Crystal; Case; Theory; Remark; Result
OH-terminated amorphous SiO2 (4.1 OH nm⁻²); "reaction O-H* + Mo(PhEt)2 → O-Mo(PhEt)(PhEt·H)* (Mo(PhEt)2 = bis(ethylbenzene)molybdenum) at a full inhibitor layer of trimethoxy(propyl)silane (bound by Si(nPr)(OMe)3 + H* → SiC5H13O2* + CH4O; 2.8 per nm²), surface cell area 1.45 nm²"; optB88-vdW//r²SCAN+rVV10; "not checked against measurements; one patch of a glass that a learned potential made; the slab has a lower form"; reaction energy to the adsorbed products, relative to the separated reactants 2.02 eV
Mg-substituted wurtzite ZnO (33.3% cation-site substitution); (0001) layer biaxially strained by -2%, one Zn32Mg16O48 quasirandom cell, no configurational averaging; LDA; not checked against measurements; "lattice parameter a 3.140 Å; lattice constant c 5.225 Å"